Computed values

1. Cs4SeS4 [#215], +4.5% biaxial (111) strain at constant perpendicular cell length: HSE06@PBE calculated min. direct gap 1.992 eV
2. Mg2YNbO6 [#9]: HSE06@PBE calculated min. direct gap 5.571 eV
3. AgO4I [#121]: GW (G₀W₀@PBE) calculated min. direct gap 2.499 eV
4. ordered Mg0.5Zn0.5Te [#156]: HSE06@PBE calculated min. direct gap 1.972 eV
5. ordered KCl0.5Br0.5 [#166], +1% biaxial (0001) strain at constant perpendicular cell length: HSE06@PBE calculated min. direct gap 5.666 eV
6. ScGaO3 [#161]: HSEsol calculated min. direct gap 5.213 eV
7. LuPO4 [P21/c]: mBJ calculated min. direct gap 8.195 eV; vs experiment: LuPO4 (I41/amd): band gap 8.27 eV (approximate)
8. ordered CdS0.6Se0.4 [#8], -1.5% biaxial strain parallel to (001): DFT-PBE calculated min. direct gap 0.717 eV